First-principles data

glassy Ge₄₁As₂₀Te₃₁Se₈
functional: r2SCAN+rVV10
remark: a learned potential made the glass; this method failed its lab check; its conductivities tend to be low
κ_AF at 600 K: 0.167 W/mK

amorphous Si63Al22La15 oxynitride with 24% N
functional: r2SCAN meta-GGA
remark: a learned potential made the glass
static dielectric constant ε_0: 8.663